Simulation summary

r2SCAN+rVV10 predicts that a free-standing (100) film of 6 cation layers cut from rutile (P42/mnm) TiO2 (bare) (remark: not checked against measurements; these methods wrongly put other TiO2 phases below rutile) has an energy above the bulk P42/mnm rutile phase of 327.5 meV per cation.